First-principles data

Hf2Hg [I4/mmm] by r2SCAN+rVV10 → cell volume per atom 21.2 Å³/atom
Ge4 O12 Th1 Zn2 [No. 125] by DFT-HSE06 → net magnetization 0.00 μB per atom
UCoSb2 [P4/nmm] by DFT-r2SCAN → mass density 10.11 g cm⁻³, energy relative to competing phases -9 meV per atom, cohesion energy 4.27 eV/atom, DOS at E<sub>F</sub> 0.58 per eV per atom
Ba1 Ni2 Zn1 [No. 166] by DFT-r2SCAN → cell volume per atom 20.6 Å³/atom